HSE06 predicts that a nanosheet of Bi6Te6SeS2 (remark: doubtful: it includes the strain energy of another functional's geometry) has an energy of mixing from Bi2Te2Se and Bi2Te2S as such sheets of 2.314 meV/atom.